Simulation summary

B1 ZnO (110) surface, 10.7 Å film
functional: SevenNet-l3i5 (machine-learned potential)
surface energy: 1.37 J/m2

Ga₃AlP₄ (space group P4̄m2)
functional: HSE06@PBE
theoretical widest gap near the Fermi level: 2.257 eV
theoretical gap between filled and empty levels: 2.257 eV